tetragonal Na2BaSnTe4 (#121) was studied in r2SCAN+rVV10 shifted to the HSE06 gap, where its computed onset above band gap equals 0.88 eV, its onset of direct absorption at 10 per μm equals 2.47 eV, its direct absorption at 589 nm equals 1.5 per μm and its efficiency of an ideal solar cell 0.5 μm thick by direct absorption equals 13.2 %.
Within r2SCAN shifted to the HSE06 gap, EuCuTeF (P4/nmm) is found to have a computed onset above band gap of 0.22 eV, an onset of direct absorption at 10 per μm of 2.78 eV, a direct absorption at 589 nm of 0.00 per μm and an efficiency of an ideal solar cell 0.5 μm thick by direct absorption of 12.5 %.
Within r2SCAN+rVV10 shifted to the HSE06 gap, CoSc6Br10 (P-1) is found to have a computed onset above band gap of 0.04 eV, an onset of direct absorption at 10 per μm of 1.82 eV, a direct absorption at 589 nm of 20 per μm and an efficiency of an ideal solar cell 0.5 μm thick by direct absorption of 21.8 %.
Within r2SCAN+rVV10 shifted to the HSE06 gap, monoclinic C16H16N6 (#14) is found to have a computed onset above band gap of 0.48 eV, an onset of direct absorption at 10 per μm of 2.50 eV, a direct absorption at 589 nm of 5.2 per μm and an efficiency of an ideal solar cell 0.5 μm thick by direct absorption of 14.9 %.
β-CdP2 was studied in r2SCAN shifted to the HSE06 gap, where its computed onset above band gap equals 0.31 eV, its onset of direct absorption at 10 per μm equals 2.71 eV, its direct absorption at 589 nm equals 0.00 per μm and its efficiency of an ideal solar cell 0.5 μm thick by direct absorption equals 12.1 %.
Within r2SCAN+rVV10 shifted to the HSE06 gap, KCuPu2Te4 (Cmcm) is found to have a computed onset above band gap of 0.31 eV, an onset of direct absorption at 10 per μm of 1.68 eV, a direct absorption at 589 nm of 14 per μm and an efficiency of an ideal solar cell 0.5 μm thick by direct absorption of 24.1 %.
Within r2SCAN shifted to the HSE06 gap with spin–orbit coupling, rhombohedral Rb3NbPoSe3 (#160) is found to have a computed onset above band gap of 0.00 eV, an onset of direct absorption at 10 per μm of 2.46 eV, a direct absorption at 589 nm of 2.5 per μm and an efficiency of an ideal solar cell 0.5 μm thick by direct absorption of 21.5 %.
monoclinic Sr3Ga2P4 (#15) was studied in r2SCAN shifted to the HSE06 gap, where its computed onset above band gap equals 0.53 eV, its onset of direct absorption at 10 per μm equals 2.64 eV, its direct absorption at 589 nm equals 0.44 per μm and its efficiency of an ideal solar cell 0.5 μm thick by direct absorption equals 15.3 %.